First-principles data

Si2CN4 (Aea2, #41), under biaxial strain of +2% in the (001) plane, other dimensions fixed by GGA-PBE → energy relative to the unstrained cell 14.49 meV/atom, mean in-plane stress, positive in tension 8.534 GPa
AuGaOS (P3m1, #156) by SevenNet-l3i5 (machine-learned potential) → formation energy -0.36 eV/atom
LaYRu6Sn4 (P6/mmm, #191) by LDA → density of states within about 0.4 eV of the Fermi level 1.144 states/eV per atom, largest spin moment on one atom 0.000 μB
TaNbCN (Cm, #8), +2.4% [100] uniaxial strain by PET-MAD-S 1.6 (machine-learned potential) → volume 11.3 Å³/atom
Al2PAs (Cm) by GGA-PBE (remark: without LO-TO splitting) → highest zone-center phonon frequency 416 cm-1
B3P2N (Cmc21) by r²SCAN (remark: doubtful) → mean electron effective mass 0.40 m_e
orthorhombic Ni2Ge, under biaxial strain of -2.25% in the (001) plane, other dimensions fixed by PET-MAD-S 1.6 (machine-learned potential) → energy relative to the unstrained cell 12.96 meV/atom, mean in-plane stress, positive in tension -8.550 GPa
Sc2GaN3 (C2/m) by PET-MAD-S 1.6 (machine-learned potential) → volume 10.7 Å³/atom
WReO6 (P4/mmm, #123) by r²SCAN (remark: doubtful: it includes the strain energy of another functional's geometry) → formation energy -1.94 eV/atom
14H-SiC by GGA-PBEsol → mean electron effective mass 0.46 m_e; vs experiment: SiC (α, P63mc): electron mass 0.6 m_e (averaged effective mass)
HfTi2NbSi8 (Amm2), +4.5% biaxial strain in the (001) plane, other dimensions held by GGA-PBEsol → density of states within about 0.4 eV of the Fermi level 0.388 states/eV per atom, energy relative to the unstrained cell 64.55 meV/atom, mean in-plane stress, positive in tension 14.11 GPa
CaGa2ZrO6 (R32, #155) by MACE-MPA-0 (machine-learned potential) → lowest optical phonon at the zone centre (negative if imaginary) -245.3 cm⁻¹
LiTaO3 (Pm-3m) by HSE06@PBE → theoretical smallest direct gap 4.899 eV; vs experiment: LiTaO3 (R3c): smallest direct gap 4.9 eV (298 K)
AlIn3AsSb3 (R3m, #160) by r²SCAN → volume 31.9 Å³/atom
HgZn7SeTe7 (Pm, #6) by r²SCAN → mean electron effective mass 0.13 m_e
MgCdTe2 (R3m, #160) by GGA-PBEsol → volume 33.8 Å³/atom
PbSnPBi (R3m, #160) by GGA-PBE → density of states within about 0.2 eV of the Fermi level 0.412 states/eV per atom, mean Fermi velocity 7.145 10⁵ m/s
W3Mo2N5 (P-6m2, #187) by PET-MAD-S 1.6 (machine-learned potential) → bulk modulus 315 GPa
SnSi5C6 (Cm, #8), under biaxial strain of +2.4% in the (001) plane, other dimensions fixed by HSE06@PBE → theoretical band gap 1.96 eV
InGaAlN3 (P3m1, #156), -2.4% [0001] uniaxial strain by HSE06@PBE → theoretical smallest direct gap 2.102 eV
CuPt-ordered InGaSb2 by CHGNet 0.3.0 (machine-learned potential) (remark: without LO-TO splitting) → highest zone-center phonon frequency 146 cm-1
Ge2SbAlSe5 (P3m1, #156) by LDA → volume 21.9 Å³/atom
NaAgClBr (R3m, #160) by PBE+D3 → volume 23.8 Å³/atom
Al2SbAs (F-43m, #216) by GGA-PBEsol → hole mass (harmonic mean over directions) 0.184 m_e, energy relative to the P-4m2 order 6.870 meV/atom